{"formula": "first intermediate in the aqueous cleavage of the Si-N bond of Si(OSiH3)(NH2)2-NHSiH3 (a cluster model of silicon oxynitride) by two HF", "case": "3 further explicit waters, etchant at 1 mol/L, its parts already together, associative path; at this point: adduct", "xc": "B3LYP-D4/C-PCM", "Si-N distance (bond to the leaving group) [Å]": 1.726, "Si-F distance (new bond) [Å]": 1.733, "angle between the new bond and the bond to the leaving group [degrees]": 91}
{"formula": "fifth intermediate in the aqueous cleavage of the Si-N bond of Si(NHSiH3)(NH2)2-NH2 (a cluster model of silicon nitride) by H3PO4", "case": "3 further explicit waters, etchant at 1 mol/L, associative path; at this point: adduct", "xc": "B3LYP-D4/C-PCM", "Si-N distance (bond to the leaving group) [Å]": 1.988}
{"formula": "first intermediate in the aqueous cleavage of the Si-N bond of Si(NHSiH3)F2-NHSiH3 (a cluster model of silicon nitride) by H3PO4 with H3O⁺", "case": "3 further explicit waters, etchant at 1 mol/L, its parts already together, associative path; at this point: adduct", "xc": "B3LYP-D4/C-PCM", "Si-N distance (bond to the leaving group) [Å]": 1.698, "Si-O distance (new bond) [Å]": 1.679, "angle between the new bond and the bond to the leaving group [degrees]": 123}
{"formula": "first intermediate in the aqueous cleavage of the Si-N bond of SiF3-N(SiH3)2 (a cluster model of silicon nitride) by H2O2 (keeping its O-O bond)", "case": "3 further explicit waters, etchant at 1 mol/L, associative path; at this point: adduct", "xc": "B3LYP-D4/C-PCM", "Si-N distance (bond to the leaving group) [Å]": 1.730, "Si-O distance (new bond) [Å]": 1.722, "angle between the new bond and the bond to the leaving group [degrees]": 123}
{"formula": "second intermediate in the aqueous cleavage of the Si-N bond of Si(NHSiH3)(NH2)2-NH2 (a cluster model of silicon nitride) by HF with HCl", "case": "3 further explicit waters, etchant at 1 mol/L, its parts already together, associative path; at this point: adduct", "xc": "B3LYP-D4/C-PCM", "Si-N distance (bond to the leaving group) [Å]": 1.696, "Si-O distance (new bond) [Å]": 1.867, "angle between the new bond and the bond to the leaving group [degrees]": 90}
{"formula": "second transition state in the aqueous cleavage of the Si-N bond of SiCl(OH)2-NHSiH3 (a cluster model of nitride with leftover Cl) by H2PO4⁻", "case": "3 further explicit waters, etchant at 1 mol/L, associative path; at this point: H transfer", "xc": "B3LYP-D4/C-PCM", "Si-N distance (bond to the leaving group) [Å]": 1.796, "magnitude of the imaginary frequency [cm-1]": 939}
{"formula": "transition state of the second step of aqueous silicon–nitrogen bond cleavage by H3PO4 in the silicon nitride model compound Si(NHSiH3)2(OH)–NHSiH3", "case": "3 further explicit waters, etchant at 1 mol/L, associative path; at this point: Si-N breaks", "xc": "B3LYP-D4/C-PCM", "Si-N distance (bond to the leaving group) [Å]": 2.610, "magnitude of the imaginary frequency [cm-1]": 75}
{"formula": "third transition state in the aqueous cleavage of the Si-N bond of Si(OH)2F-NHSiH3 (a cluster model of silicon nitride) by F⁻ with NH4⁺", "case": "3 further explicit waters, etchant at 1 mol/L, its parts already together, associative path; at this point: Si-N breaks and H transfer", "xc": "B3LYP-D4/C-PCM", "Si-N distance (bond to the leaving group) [Å]": 2.663, "magnitude of the imaginary frequency [cm-1]": 69}
{"formula": "TS3 of the acid hydrolysis of the Si-N bond in Si(OH)3-NHSiH3 (a silicon nitride cluster model) with H3O⁺ in water", "case": "4 further explicit waters, etchant at 1 mol/L, associative path; at this point: Si-N breaks", "xc": "B3LYP-D4/C-PCM", "Si-N distance (bond to the leaving group) [Å]": 2.377, "magnitude of the imaginary frequency [cm-1]": 170}
{"formula": "first intermediate in the aqueous cleavage of the Si-N bond of Si(NH2)2(OH)-N(SiH3)2 (a cluster model of silicon nitride) by HF with H3PO4", "case": "3 further explicit waters, etchant at 1 mol/L, its parts already together, associative path; at this point: adduct", "xc": "B3LYP-D4/C-PCM", "Si-N distance (bond to the leaving group) [Å]": 1.757}
{"formula": "the intermediate in the aqueous cleavage of the Si-N bond of SiH3-NHSiH3 (a cluster model of hydrogen-rich nitride or polysilazane) by H3PO4", "case": "3 further explicit waters, etchant at 1 mol/L, associative path; at this point: adduct", "xc": "B3LYP-D4/C-PCM", "Si-N distance (bond to the leaving group) [Å]": 2.175, "Si-O distance (new bond) [Å]": 1.809, "angle between the new bond and the bond to the leaving group [degrees]": 177}
{"formula": "transition state of the gas-phase ligand exchange Ti(N(CH3)2)3Cp + SiH2Cl2 → Ti(N(CH3)2)2CpCl + SiH2ClN(CH3)2", "case": "reaction path with spin multiplicity 1", "xc": "ωB97X-D3(BJ)", "Si-N distance (forming bond) [Å]": 1.89, "Si-N Mayer bond order (forming bond)": 0.76}